{"formula": "[Ga(C2H7NO)(C2H8NO)(OH)(H2O)2]³⁺(aq)", "case": "octahedral, singlet, ligand bound by 2 alcohol OH and 1 amine N, protonated at amine N and coordinated alcohol O ×2; ligand, in any protonation state: ethanolamine", "xc": "B3LYP-D4/C-PCM with no outer waters", "length of the bond between Ga and the amine N of the ligand [Å]": 2.037, "shortest bond length from Ga to the ligand's alcohol OH [Å]": 2.073, "longest bond length from Ga to the ligand's alcohol OH [Å]": 2.085, "Ga–O_OH distance [Å]": 1.862, "shortest Ga–O(aqua) bond length [Å]": 2.043, "longest Ga–OH2 bond length [Å]": 2.078}